pyrite-type MnS2, neutral Mn vacancy (VMn), Mn-rich by r2SCAN → ΔE_f without atomic relaxation 2.78 eV
Cu(NO3)2 (space group Pmn21), neutral N vacancy, site 2a at 0 0.78 0.47, N-rich by r2SCAN → ΔE_f without atomic relaxation 7.09 eV, variation of the total magnetic moment 1 μ_B
ZrP2S7 (space group Fddd), neutral S vacancy, site 32h at 0.09 0.34 0.73, S-rich by r2SCAN+rVV10 → ΔE_f without atomic relaxation 1.64 eV, variation of the total magnetic moment 0.0 μ_B
Nb2HfSi2 (space group P4/mbm), neutral Hf vacancy (VHf), Hf-rich by r2SCAN → ΔE_f without atomic relaxation 3.80 eV, variation of the total magnetic moment 0.0 μ_B
LaNiSn (space group Pnma), neutral Ni vacancy, Ni-rich by r2SCAN → ΔE_f without atomic relaxation 0.91 eV, variation of the total magnetic moment 0.0 μ_B
Rh7La2 (space group R-3m), neutral Rh vacancy (VRh), site 6c at 0 0 0.11, Rh-rich by r2SCAN → ΔE_f without atomic relaxation 1.03 eV, variation of the total magnetic moment 0.0 μ_B
YB6 (space group Pm-3m), neutral Y vacancy (VY), Y-rich by r2SCAN → ΔE_f without atomic relaxation 2.47 eV
CuAu-ordered GaInSb2 (space group P-4m2), neutral Ga vacancy (VGa), Ga-rich by r2SCAN+rVV10 → ΔE_f without atomic relaxation 2.63 eV
HgCsGeSe3 (space group C2/m), neutral Cs vacancy (VCs), Cs-rich by r2SCAN+rVV10 → ΔE_f without atomic relaxation 4.27 eV
BaSb2B4O12 (space group C2/c), neutral B vacancy (VB), site 8f at 0.12 0.03 0.89, B-rich by r2SCAN → ΔE_f without atomic relaxation 11.26 eV, variation of the total magnetic moment 1 μ_B
Ni3PtSi4 (space group P21/m), neutral Si vacancy, site 2e at 0.68 0.25 0.7, Si-rich by r2SCAN → ΔE_f without atomic relaxation 1.60 eV, variation of the total magnetic moment 0.0 μ_B
PtCaAs (space group I41md), neutral As vacancy (VAs), site 4a at 0 0 0.81, As-rich by r2SCAN → ΔE_f without atomic relaxation 3.17 eV, variation of the total magnetic moment 0.0 μ_B
corundum-type In2S3, neutral In vacancy (VIn), In-rich by r2SCAN → ΔE_f without atomic relaxation 6.37 eV
ZnCdSe2 (space group R3m), neutral Cd vacancy (VCd), Cd-rich by r2SCAN+rVV10 → ΔE_f without atomic relaxation 3.80 eV
ZnS (space group P63mc), neutral S vacancy (VS), site 2b at 1/3 2/3 0.11, S-rich by r2SCAN → ΔE_f without atomic relaxation 4.60 eV, variation of the total magnetic moment 0.0 μ_B
tetragonal Ta (space group P-421m), neutral Ta vacancy (VTa), site 8f at 0.07 0.76 0.25, Ta-rich by r2SCAN → ΔE_f without atomic relaxation 3.85 eV, variation of the total magnetic moment 0.0 μ_B
Pt2NiFe (space group P4/mmm), neutral Ni vacancy (VNi), Ni-rich by r2SCAN → ΔE_f without atomic relaxation 1.37 eV, variation of the total magnetic moment -1.2 μ_B
hexagonal Al2CaO4, neutral Ca vacancy (VCa), site 2b at 1/3 2/3 0.57, Ca-rich by r2SCAN → ΔE_f without atomic relaxation 11.06 eV, variation of the total magnetic moment 2 μ_B
YVO4 (space group I41/amd), neutral Y vacancy, Y-rich by r2SCAN → ΔE_f without atomic relaxation 17.40 eV, variation of the total magnetic moment 1 μ_B
Fe3N (space group C2221), neutral N vacancy (VN), N-rich by r2SCAN → ΔE_f without atomic relaxation 0.82 eV, variation of the total magnetic moment 0.2 μ_B
beta-V3S, neutral vanadium vacancy (Vac_{V}), site 8h at 0.6 0.25 0, V-rich by r2SCAN → ΔE_f without atomic relaxation 1.39 eV, variation of the total magnetic moment 0.0 μ_B
scheelite-type VLuO4, neutral vanadium vacancy (Vac_{V}), V-rich by r2SCAN → ΔE_f without atomic relaxation 16.75 eV, variation of the total magnetic moment 1 μ_B
ZnCdSi2As4 (space group I-4), neutral Zn vacancy (VZn), Zn-rich by r2SCAN → ΔE_f without atomic relaxation 2.90 eV, variation of the total magnetic moment 0.0 μ_B
FeCuSr2O3S (space group P4/nmm), neutral O vacancy (VO), site 4f at 0.75 0.25 0.29, O-rich by r2SCAN → ΔE_f without atomic relaxation 4.97 eV, variation of the total magnetic moment 0.0 μ_B
Ga3Rh2Ca3 (space group Pnma), neutral Rh vacancy (VRh), Rh-rich by r2SCAN → ΔE_f without atomic relaxation 2.48 eV, variation of the total magnetic moment 0.0 μ_B
SnEuP (space group P4/nmm), neutral Eu vacancy (VEu), Eu-rich by r2SCAN+rVV10 → ΔE_f without atomic relaxation 4.67 eV, variation of the total magnetic moment -7.4 μ_B
Al3Ca3SbSi2O14 (space group P321), neutral Sb vacancy (VSb), Sb-rich by r2SCAN → ΔE_f without atomic relaxation 14.40 eV, variation of the total magnetic moment 1 μ_B
TcPuB2 (space group Pnma), neutral B vacancy (VB), B-rich by r2SCAN → ΔE_f without atomic relaxation 2.63 eV, variation of the total magnetic moment 0.1 μ_B
2H-NbS2 (space group P63/mmc), neutral Nb vacancy, Nb-rich by r2SCAN+rVV10 → ΔE_f without atomic relaxation 6.80 eV
rock salt YS, neutral Y vacancy (VY), Y-rich by r2SCAN → ΔE_f without atomic relaxation 1.17 eV
luzonite-type Ga3InN4, neutral Ga vacancy (VGa), Ga-rich by r2SCAN → ΔE_f without atomic relaxation 8.05 eV, variation of the total magnetic moment 3 μ_B
briartite (FeCu2GeS4), neutral Fe vacancy (VFe), Fe-rich by r2SCAN → ΔE_f without atomic relaxation 1.77 eV, variation of the total magnetic moment 3.8 μ_B